Simulation summary

Q: What does TM give for a substitutional titanium impurity at the cadmium site (Ti_Cd) in wurtzite cadmium sulphide (No. 186) (25% Ti substitution)?
A: The cell spin magnetic moment is 1.963 Bohr magnetons and the largest local magnetic moment (spin contribution) is 1.467 Bohr magnetons.

Task: estimate the SOGGA result for a substitutional copper impurity at the silver site (Cu_Ag) (site 1 of 2) in Ag6InSb (No. 187) (sublattice concentration 1/18).
Answer: density of states within about 0.4 eV of the Fermi energy 0.288 states/eV per atom

Q: What does r2SCAN meta-GGA give for zinc hexafluorotitanate (ZnTiF6) (No. 163)?
A: The lattice parameter along the a axis is 4.964 Å and the length of lattice vector c is 9.212 Å.

Task: estimate the DFT (PBEsol) result for SrCaAuN (Cmcm) (remark: without LO-TO splitting).
Answer: top zone-centre optical mode 413 1/cm

Q: What does r²SCAN+rVV10 give for Ca4FeO5 (No. 87) (remark: doubtful: the run may have ended in a false, metastable or unconverged electronic or spin state)?
A: The density of states within about 0.2 eV of the Fermi energy is 0.357 states/eV per atom and the electron spin polarization in an energy window around EF is -100 %.

Task: estimate the BLYP result for the VIr3(0001) surface (No. 194) (4.3-Å-thick slab) (remark: doubtful: it includes the strain energy of another functional's geometry).
Answer: surface energy 2.0 J/m2

Q: What does optB88-vdW give for a substitutional bromine impurity at the selenium site (Br_Se) in Pd3Se2 (No. 146) (sublattice concentration 1/14) (remark: doubtful: it includes the strain energy of another functional's geometry)?
A: The ΔE_sub is 0.5 eV.

Task: estimate the WC result for YNiCu (No. 51) (remark: doubtful: it includes the strain energy of another functional's geometry).
Answer: E_f -0.3 eV/atom